Zn at the Σ3 (111)[1-10] symmetric tilt grain boundary in fcc Ir, one solute atom per 0.77 nm² by r²SCAN (remark: not checked against measurements) => ΔE$_{seg}$,FS from substitutional bulk Ir, minimum-energy site on either fracture surface, negative if bound -0.62 eV